YHfN2F [Pna21] | r²SCAN | mass density 7.57 g/cm³ | energy relative to the most stable decomposition products 130 meV/atom | cohesive energy per atom 6.66 eV/atom
BaMn2(PO4)2 [P1] | r²SCAN | mass density 3.68 g/cm³ | cohesive energy per atom 5.52 eV/atom
Cs2KAg3Sb2 [R-3m] | r²SCAN | mass density 4.95 g/cm³ | energy relative to the most stable decomposition products 58 meV/atom | cohesive energy per atom 2.37 eV/atom
Al2SnTe4 [P4/n] | r2SCAN+rVV10 | mass density 5.10 g/cm³ | cohesive energy per atom 3.42 eV/atom
LiCaVO4 [I212121] | r2SCAN+U | mass density 3.17 g/cm³ | energy relative to the most stable decomposition products 24 meV/atom
Li2Mn3F12 [Cmm2] | r2SCAN+U | mass density 3.47 g/cm³ | energy relative to the most stable decomposition products 47 meV/atom
TlHgO2 [C2] | r²SCAN | mass density 10.81 g/cm³ | energy relative to the most stable decomposition products 133 meV/atom | N(EF) 0.34 per eV per atom
Mo3Ir [Pm-3n] | GGA-PBE | mass density 12.84 g/cm³ | energy relative to the most stable decomposition products 68 meV/atom | cohesive energy per atom 6.67 eV/atom | N(EF) 1.27 per eV per atom
Zr2AlSi [I41md] | r²SCAN | mass density 5.25 g/cm³ | energy relative to the most stable decomposition products 25 meV/atom | cohesive energy per atom 5.69 eV/atom | N(EF) 0.43 per eV per atom
double perovskite NaLa2IrO6 | r²SCAN | mass density 7.32 g/cm³ | energy relative to the most stable decomposition products -24 meV/atom | cohesive energy per atom 5.82 eV/atom
KPtGa2 [R-3m] | r²SCAN | mass density 6.35 g/cm³ | energy relative to the most stable decomposition products -10 meV/atom | cohesive energy per atom 3.56 eV/atom | N(EF) 0.25 per eV per atom
BaCaIrH5 [C2/m] | r²SCAN | mass density 5.55 g/cm³ | energy relative to the most stable decomposition products 29 meV/atom | cohesive energy per atom 3.53 eV/atom
MgPt(CN)2 [Amm2] | r²SCAN | mass density 5.17 g/cm³ | energy relative to the most stable decomposition products 264 meV/atom | cohesive energy per atom 5.61 eV/atom | N(EF) 0.06 per eV per atom
CuGaI2 [I4/mcm] | r2SCAN+rVV10 | mass density 5.76 g/cm³ | energy relative to the most stable decomposition products 213 meV/atom | cohesive energy per atom 2.70 eV/atom
Cr2RhO4 [Fd-3m] | r²SCAN | mass density 5.83 g/cm³ | energy relative to the most stable decomposition products 185 meV/atom | cohesive energy per atom 5.16 eV/atom
Ta6Co7 [R-3m] | GGA-PBE | mass density 13.95 g/cm³ | energy relative to the most stable decomposition products 3 meV/atom | cohesive energy per atom 6.71 eV/atom | N(EF) 1.05 per eV per atom